When Mn randomly substituted for Mo in Mo (Im-3m, cubic) (3.0 per 100 lattice sites, begun with parallel moments, atoms at rest, averaged over directions, two spin channels in parallel) is calculated with r2SCAN + Kubo-Greenwood on PBEsol geometries (remark: spin mixing could raise it severalfold; functionals differ widely on it; this functional tends to overestimate metals' moments), the electrical resistivity in the T → 0 limit is 7.2 micro-ohm cm and the specific residual resistivity of the defects ρ0/c is 2.4 μΩ cm per % of sites.

When the complex formed by a N interstitial and a substitutional Si impurity at the Ga site in GaN (charge +1, spin 1/2, about Cs symmetry, nucleus: Ga with 4 N at 1.96 Å, 2.9 Å from the atom with the most spin) is calculated with r2SCAN on HSE06 geometries (remark: the isotropic part lacks core polarization; in a test radical the isotropic part was over 25% off the all-electron value), the ⁶⁹Ga isotropic hyperfine coupling is -9.38 MHz and the b(⁶⁹Ga) (axial hf term, A∥ = a + 2b) is 0.72 MHz.

We ran r²SCAN on a free-standing [2-1-10] nanowire (d = 0.47 nm) of Ti (P63/mmc, hexagonal) (3 atoms per repeat) (remark: this method missed its lab check on elements' work functions; magnetic here, unlike the bulk, perhaps spuriously) and found that its work function is 3.66 eV.

We ran r2SCAN+rVV10 on the etch step (*Ge)(*GeH)2Ge• + FNO(g) → (*Ge)(*GeH)2GeF + NO(g) (the dangling bond taking F from FNO) on Ge(110), with one H on each top Ge atom (1.36 nm² cell) (remark: not checked against measurements) and found that its ΔE_rxn with reactants and products at infinite separation is -1.96 eV, its adsorbed product complex energy with respect to the isolated reactants is -2.08 eV and its energy required to desorb the volatile reaction product is 0.13 eV.

We ran B2GP-PLYP-D3(BJ)//ωB97X-D3(BJ) on the gas-phase dissociative electron attachment e⁻ + SeMe(OtBu) → SeMe + OtBu⁻ (remark: not checked against measurements) and found that its Eth (thermochemical, 0 K) is 0.49 eV.

When intact adsorbed SiH2 on Ru(0001)-p(2×2)-O (θ = 1/4, hcp sites) (coverage 0.99 per nm²) is calculated with r2SCAN on r2SCAN+rVV10 geometries (remark: a bond of the surface opens), the post-adsorption work function φ is 5.31 eV.

We ran TASK on r2SCAN geometries on ZnTe (F-43m) with I on 6.25% of the Te sites (1.1×10²¹ cm⁻³) (periodic array of neutral dopants, at the undoped r2SCAN+rVV10 lattice, no spin-orbit coupling) (remark: the same calculation in HSE06 missed its lab check; the sampled k-points may miss some valleys) and found that its blue shift of the absorption edge of the undoped host at the same electron concentration in jellium is 0.643 eV, its optical effective mass for the same electron doping modelled by a uniform neutralising background instead of dopants is 0.301 m0 and its unscreened free-carrier plasma energy of the undoped crystal with as many electrons and a uniform neutralising background is 2.26 eV.

We ran DD-r2SCAN on the complex formed by a missing N atom and a substitutional Si impurity at the Al site in AlN (net spin 0 μB at charge 0 and 1 μB at charge -1) (remark: a lower electronic state was found; such values missed their lab check) and found that its photoluminescence linewidth at 0 K for recombination of a valence-band hole with the defect in charge state -1 is 0.54 eV.

We ran HSE06 on r2SCAN geometries on an O atom (bonded to 3 Zn at 1.84 to 1.93 Å) in non-crystalline In–Ga–Zn oxide with [In]:[Ga]:[Zn] = 1:3:6 (defect-free, quenched sample 8) (remark: such values missed their lab check; a learned potential made the glass) and found that its ¹⁷O quadrupolar coupling constant C_Q is 3.64 MHz.

We ran B3LYP-D4/C-PCM on the first transition state in the aqueous cleavage of the Si-N bond of Si(NH2)2-NH in the ring Si(NH2)2NH(SiH2NH)3 (a cluster model of silicon nitride) by water (3 further explicit waters, in pure water, associative path; at this point: Si-O forms) and found that its Si-N bond distance (bond to the leaving group) is 1.745 Å, its magnitude of the imaginary vibrational frequency is 123 cm^-1, its bond-forming Si–O distance is 2.582 Å and its angle θ between the incipient bond and the bond to the leaving group (LG) is 174 °.

We ran PBEsol on r2SCAN geometries on Rh migration by the vacancy mechanism in Ta (Im-3m) (on Ta's site, paired with a vacancy of Ta) (remark: not checked against measurements) and found that its Em (3D) is 1.73 eV, its E_saddle,max (solute hops) − E_min (solute–vacancy pair) is 1.73 eV and its solute–vacancy binding energy (positive = attractive) is 0.30 eV.

We ran r2SCAN + harmonic transition-state theory on an O vacancy near the interface of HfO2/SiO2 on Si0.75Ge0.25(001) strained to Si (2.6 Å into the amorphous SiO2 from interface 1, the upper (001) face of Si0.75Ge0.25 against SiO2, total charge 0, reaction: among the atoms of Si-Si + H2O, a step that breaks Si-H and O-H and forms Si-H and O-H) (remark: one path at one site in one model; a more direct path may be much lower; only H's modes are counted; no tunnelling; not checked against measurements) and found that its forward H/D kinetic isotope effect at 125 °C is 1.1, its forward H/D kinetic isotope effect at 400 °C is 1.2, its kr,H/kr,D at 125 °C is 1.1 and its kr,H/kr,D at 400 °C is 1.2.